Calculated properties

[r²SCAN+D3(BJ)] rhombohedral CdMgS₇Zn₅ (R3m): calculated E_g^dir = 2.377 eV
[DFT-r2SCAN] orthorhombic AsNbPTa (Imm2): formation energy = -0.89 eV per atom
[DFT-r2SCAN] rhombohedral KS₂Y (R-3m): static dielectric constant κ = 10.9
[DFT-PBEsol] orthorhombic GeLi₂SSe₂ (Cmc2₁) (remark: without LO-TO splitting): maximum zone-center phonon frequency (no LO-TO splitting) = 349 1/cm
[PET-OMat-S (machine-learned potential)] Hf3TiRh4Bi4 (P-43m) (remark: without LO-TO splitting): maximum zone-center phonon frequency (no LO-TO splitting) = 202 1/cm
[DFT-PBEsol] FeAu5 (Cmmm): magnetic moment per atom = 0.53 Bohr magnetons per atom
[r²SCAN+D3(BJ)] orthorhombic BGa₃P₃Sb (Amm2) (remark: without LO-TO splitting): maximum zone-center phonon frequency (no LO-TO splitting) = 616 1/cm
[DFT-HSE06] tetragonal AsLa₂Se (P4/mmm): Θ_D (elastic) = 283.9 K
[DFT-PBEsol] monoclinic Br₅Li₃Tl₂ (C2/m), -0.5% equibiaxial strain in (001): lowest optical phonon frequency at Γ (imaginary shown as negative) = 30.31 1/cm, orientationally averaged electronic relative permittivity ε_r,∞ = 4.177, long-wavelength refractive index n_∞ averaged over polarisation directions = 2.044
[EAM (force field)] rhombohedral AgAl₃Zr₂ (R-3m): Voigt–Reuss–Hill shear modulus = 31.69 GPa, polycrystalline Young's modulus (Hill) = 86.97 GPa, single-crystal elastic constant C11 = 158.4 GPa, single-crystal elastic constant C12 = 94.41 GPa, single-crystal elastic constant C13 = 89.89 GPa, single-crystal elastic constant C33 = 154.2 GPa
[DFT-PBEsol] orthorhombic CuP₃Si₂ (Imm2), -2% equibiaxial strain in (100): atomic volume = 17.3 Å^3/atom
[PET-OMat-S (machine-learned potential)] orthorhombic CdHgSe₄Zn₂ (Pmm2): lowest optical phonon frequency at Γ (imaginary shown as negative) = 25.05 1/cm, κ_l,avg (300 K) = 1.771 W/m·K, directionally averaged lattice thermal conductivity at room temperature without isotope scattering = 1.799 W/m·K